compound	symmetry	theory	remark	enthalpy of formation [eV per atom]
Bi3AlGa2	Pmm2	DFT-HSE06	doubtful: it includes the strain energy of another functional's geometry	-0.04
Br<sub>2</sub>Cl<sub>2</sub>CsGeRb	I4mm, No. 107	DFT-PBEsol	-	-1.48
F<sub>3</sub>KLi<sub>2</sub>	Immm, No. 71	MS1	-	-2.89
Br<sub>5</sub>IInNa<sub>2</sub>Y	P1, No. 1	PET-MAD-S 1.6 (machine-learned potential)	-	-1.78
CoNiV<sub>10</sub>	C2/m, No. 12	DFT-HSE06	-	-0.03
Ti2AgH2	I4/mmm	DFT-PBEsol	-	-0.32
In<sub>2</sub>O<sub>2</sub>Sr<sub>2</sub>Te<sub>3</sub>	C2/m, No. 12	SevenNet-l3i5 (machine-learned potential)	-	-1.41
Al<sub>2</sub>Ga<sub>2</sub>GeSb<sub>2</sub>Te	C2, No. 5	DFT-HSE06	-	-0.26
ordered SrNi<sub>2</sub>Si<sub>0.5</sub>Ge<sub>1.5</sub>	Amm2, No. 38	DFT-r2SCAN	-	-0.54
Mg3SSeTe	Cm	DFT-r2SCAN	-	-1.37
Pt<sub>4</sub>Ru	R-3m, No. 166	r2SCAN+rVV10	-	0.00
Be<sub>3</sub>Se<sub>5</sub>TeZn<sub>3</sub>	P3m1, No. 156	DFT-r2SCAN	-	-0.78